Computed values

crystal	symmetry	case	functional	remark	result
Mg2Ga2S5	P-3m1	sheet, 1 layer	r2SCAN+rVV10	-	cleavage energy E_cl 0.3 J/m²
MoPtNi₂	I4/mmm	(100) slab, film thickness 3.7 Å	DFT-PBEsol	-	E_surf 2.8 J/m²
GaAl₃N₂As₂	Pm	neutral missing gallium atom (v(Ga)), supercell size: 32 atoms	HISS+SOC	-	density of states within about 0.4 eV of the Fermi energy 0.135 states/eV per atom
Cu₂PSe₄	I4̄2m	(101) slab, film thickness 4.8 Å	DFT-r2SCAN	-	density of states within about 0.2 eV of the Fermi energy 0.639 states/eV per atom
lithium iron(II) phosphate	Cmcm	neutral missing oxygen atom (v(O)) (3-fold site), supercell size: 28 atoms	vdW-DF-C09	-	total magnetic moment per cell 16 μB; highest spin magnetic moment among all atomic sites 3.656 μB
HfSn₄Se₁₀	P3̄m1	-	rVV10	-	Hill shear modulus 17.80 GPa; aggregate Young's modulus Y (VRH) 45.54 GPa; elastic modulus C11 96.50 GPa; elastic modulus C12 26.64 GPa
Zr₃Ti₂Ag	P4/mmm	-	DFT-PBEsol	-	bulk elastic modulus 108 GPa
BaLa₂S₄	Cmcm	-	DFT-PBEsol	-	calculated maximum gap around the Fermi energy 1.508 eV; calculated gap between the highest occupied and lowest unoccupied levels 1.508 eV
SrAu₂Ga₂Sn	-	slab cut parallel to the (112̄0) plane, thickness of about 9 Å, with substitution of the outermost Au by Cd	DFT-PBEsol	-	workfunction 3.8 eV
La₄Pt₃Cu	Pmm2	platinum-site palladium (Pd(Pt)) (site 3 of 3), 1 in every 12 substituted	DFT-PBEsol	-	density of states within about 0.4 eV of the Fermi energy 0.795 states/eV per atom
SrPb₂F₆	Immm	neutral strontium self-interstitial (Srᵢ), 36-atom cell, chemical potentials of the pure elements	OFR2	doubtful: it includes the strain energy of another functional's geometry	energy of formation -1.2 eV
Mo2CoNi2Si4	P-3m1	(10-10) surface, 9.8 Å film	PET-OMat-S (machine-learned potential)	-	E_surf 1.4 J/m²
NbPdGe	Pnma	-	HSEsol	-	density of states within about 0.4 eV of the Fermi energy 0.421 states/eV per atom
MgScNiCu	F-43m	Zr substituting for Sc, 1 in 8	DFT (LDA)	doubtful: it includes the strain energy of another functional's geometry	energy of substitution 0.1 eV
PtAu₄Ag₄	I4/mmm	-	HSEsol	-	calculated bandgap energy 0.0 eV
Sc8CN3S3	R-3m	neutral S-on-C antisite, 60-atom cell	AM05	-	density of states within about 0.4 eV of the Fermi energy 0.360 states/eV per atom
Ta₃B₄	Immm	tantalum-site tungsten (W(Ta)) (7-fold site), 1 in every 15 substituted	r2SCAN+SOC	-	density of states within about 0.4 eV of the Fermi energy 0.272 states/eV per atom
KMnCl3	P4/mbm	(100) surface, 3.4 Å film	DFT-r2SCAN	not the ground state	electron affinity 3.0 eV
Mn₄CuAl₅	P4/mmm	neutral aluminum antisite on the manganese site (Al(Mn)) (site 2 of 2), 40-atom cell, chemical potentials of the pure elements	N12	doubtful: it includes the strain energy of another functional's geometry	energy of formation 0.3 eV
Cu2AlBS4	I-4	(100) surface, 7.6 Å film	DFT (LDA)	-	calculated lowest direct band-gap energy E_dir 1.358 eV
BaSnNb₂O₈	C2/m	(100) slab, film thickness 9.0 Å	DFT-r2SCAN	-	E_surf 1.7 J/m²
Sr5Al6	P-6m2	Ba substituting for Sr (14-fold site), 1 in 20	r2SCAN+SOC	-	energy of substitution 0.1 eV
Ti₈V₃CrIr₄	Pm3̄m	-	WC	-	density of states within about 0.4 eV of the Fermi energy 1.019 states/eV per atom; spin polarization near the Fermi level -30.29 %; highest spin magnetic moment among all atomic sites 1.121 μB; magneto-crystalline anisotropy energy per atom (positive values indicate an easy axis) 0.000 meV/atom; magnetocrystalline anisotropy energy density (positive for an easy axis) 0.000 MJ/m³; M_orb for the most magnetic atomic species 0.007 μB
MgPb4Se5	C2/m	(100) surface, 12.2 Å film	DFT-r2SCAN	-	calculated lowest direct band-gap energy E_dir 1.322 eV